Simulation summary

compound & space group & functional & maximum spin magnetic moment on a single atom [μ_B] \\
\hline
BaMnO$_4$Sr & No. 107 & HSE & 2.724 \\